DFT results

When BaCa<sub>7</sub>N<sub>4</sub> [P2<sub>1</sub>/m] is calculated with LDA, the ΔE<sub>f</sub> is -0.92 eV per atom.
When BeNiP [Pnma] is calculated with r2SCAN, the ΔE<sub>f</sub> is -0.16 eV per atom.
When the (010) surface of Co2NS4 [Pca21] is calculated with r2SCAN+rVV10, the surface formation energy is 0.12 J m-2.
When an AuCuSi<sub>2</sub>Ti<sub>2</sub>(102) slab [Pmc2<sub>1</sub>] is calculated with the study of adsorption in BEEF-vdW (on RPBE's structures), the BEEF-vdW ensemble spread of the H* binding energy is 0.06 eV.
When a BiPtTe(0001) slab [P-3m1] is calculated with the study of adsorption in BEEF-vdW (on RPBE's structures), the BEEF-vdW ensemble spread of the H* binding energy is 0.15 eV.
When GaNi<sub>2</sub>Si<sub>3</sub> [Pn-3m] is calculated with r2SCAN, the modulus of elasticity in shear is 73 GPa and the Young's modulus E is 191 GPa.
When the (201) surface of ZrRuB [Pmma] is calculated with r2SCAN, the surface formation energy is 2.81 J m-2.
We ran r2SCAN on HfN<sub>2</sub>V [I4<sub>1</sub>/amd] and found that its maximum atomic magnetic moment μ<sub>max</sub> is 1.82 μ_B and its μ<sub>0M</sub> is 0.00 T.
When AsGd<sub>16</sub>O<sub>40</sub>Si<sub>7</sub> [P1] is calculated with r2SCAN, the ΔE<sub>f</sub> is -3.46 eV per atom.
We ran the study of adsorption in HSE06+D4 (starting from r2SCAN's structures) on a Ga<sub>2</sub>MnO<sub>4</sub>(11-20) slab [R-3] and found that its adsorption energy E<sub>ads</sub> of CO calculated using HSE06 with the D4 dispersion correction is -0.41 eV.
We ran r2SCAN on a C<sub>2</sub>Pb<sub>2</sub>Zr<sub>3</sub>(0001) slab [P-3m1] and found that its surface formation energy is 0.28 J m-2.
When CrFePt2 [I4/mmm] is calculated with r2SCAN, the total magnetic moment per atom is 0.07 μB per atom.